rev-vdW-DF2 gives CF3C(O)CCOH adsorbed on Ir(211) a minimum bond length from adsorbed-species oxygen to surface iridium of 2.20 Å, a minimum bond length from adsorbed-species carbon to surface iridium of 2.07 Å, a maximum O–C bond distance in the adsorbate of 1.36 Å, a maximum C-C bond length within the adsorbate of 1.55 Å and a d(C–F) in the adsorbate of 1.35 Å.